Compound; Case; Functional; Remark; Result
amorphous oxide with a metal composition of In:Ga:Zn = 2:2:1; "Ga atom (bonded to 5 O; 2.53 Å from the defect) at interstitial H (charge +1; as a hydroxyl; nearest metals Ga at 2.2 Å, Ga at 2.5 Å, Ga at 2.7 Å, In at 2.8 Å and Ga at 3.3 Å)"; DFT (r2SCAN); "such values missed their lab check; a learned potential made the glass; the sign means little, as η is near 1"; "C_Q (e²qQ/h) of ⁷¹Ga 11.3 MHz; quadrupolar asymmetry 0.95"
GeH4 on an initially clean (110) surface of NiAl; molecular adsorbate, areal density 1.08 nm⁻²; r2SCAN+rVV10; at best metastable, as a reacted form is lower in r2SCAN+rVV10; "adsorption-induced deformation energy of the surface 0.00 eV; adsorbate contribution to the deformation energy 0.00 eV; interaction energy of the deformed adsorbate and surface -0.21 eV; ΔE_c,nl on adsorption (nonlocal dispersion term) -0.14 eV; zero-point energy change upon adsorption (ΔZPE) 0.01 eV; highest harmonic ν̃ of the adsorbate 2160 1/cm"
surface reaction SiF3N(CH3)2_ads → N(CH3)2_ads + SiF3_ads at the Co/Si-terminated (100) surface of CoSi; -; optB88-vdW//rev-vdW-DF2; "the same calculation in rev-vdW-DF2 missed its lab check; the saddle is mainly another motion than the bond's breaking"; "forward barrier E_a,fwd, referenced to the adsorbed reactant 0.59 eV; apparent activation energy relative to the gas-phase reactant -0.41 eV"
bare Cu(100) substrate; ordered monolayer of the phosphonic acid C8H19O3P (R-PO(OH)2 → RPO3H* + ½ H2, R = octyl), 4.51 molecules/nm², 2 per cell; optB88-vdW on rev-vdW-DF2 geometries; "this kind of calculation missed its lab check; such changes were mostly too negative; noisy by about 0.05 eV"; work function change upon coating -0.79 eV